DFT results

Crystal  Space group  Method  C44 [GPa]  ν$_{VRH}$  Isotropic aggregate V$_{P}$ [km s⁻¹]  S-wave velocity of the polycrystalline material [km s⁻¹]  θ$_{D}$ from elastic constants [K]
TaTiVMo5  I4mm  PET-OMat-S (machine-learned potential)  38.95  0.382  5.334  2.334  313.2